Calculated properties

An In atom (with a share of the trapped electrons; neighbours O at 2.10, 2.11, 2.23 and 2.25 Å; nearest metal In at 2.88 Å; 2.35 Å from the defect) at an O vacancy with one H 2.5 Å away (charge -1; as H on metal; the missing O was bonded to 3 In; the metals nearest to the vacant site are In at 1.9 Å, In at 2.2 Å, In at 2.4 Å, In at 2.5 Å and Ga at 3.6 Å) in amorphous indium gallium zinc oxide with an atomic ratio of In:Ga:Zn = 5:1:6 was studied in LAK ΔSCF on r²SCAN geometries (remark: not checked against measurements; a learned potential made the glass; it may ionize in a larger cell; metals trap two of the electrons, and in HSE06 such forms are almost never as stable as charge +1; includes a lasting rearrangement of the glass; without the cell's charged background, about 0.2 eV higher per unit of positive charge), where its In 3d binding energy relative to the average for indium in the defect-free film equals -0.17 eV.
Within PBE0-D3(BJ)/SMD//B3LYP-D4, Si–H bond cleavage in the silicon cluster model Si(SiH3)3-H by OH⁻ in aqueous solution (no further explicit waters, etchant at 1 mol/L, associative path) (remark: this method missed its lab check; no saddle was found, so a constrained structure stands in for it; with so few waters the separated reactants lie too high, so the etchant seems too reactive) is found to have a G_rel of the 1st TS (forming Si–O bond, 25 °C, zero at separated reactants) of 33.4 kJ mol⁻¹.